First-principles data

1. rhombohedral CrFe5O24P6 in R3: r²SCAN+U average Bader volume of Fe 8.0 Å³, average Bader volume of Cr 7.6 Å³, average Bader volume of P 2.8 Å³, average Bader volume of O 14.9 Å³
2. CePmCl5 in P21/m: r²SCAN+U average Bader volume of Ce 21.5 Å³, average Bader volume of Pm 19.4 Å³, average Bader volume of Cl 29.2 Å³